Computed values

According to DFT (r2SCAN), Cs3Sr2F7 (I4/mmm, #139) has an atomic volume of 22.9 A^3/atom. At the DFT (r2SCAN) level, BaSnTeO6 (P312, #149) shows a G-modulus of 41 GPa and a modulus of elasticity of 108 GPa. According to r²SCAN+rVV10, the (105) surface of CsLiZnTe2 (I-4m2, #119) has a surface energy σ of 0.37 J m-2. According to DFT (r2SCAN), L12 TiPt3 (Pm-3m) has a theoretical E_g of 0.00 eV.